Simulation summary

* alpha-cesium tetraiodocadmate: DFT-HSE06 calculated widest gap near the Fermi level 3.879 eV, calculated gap between filled and empty levels 3.879 eV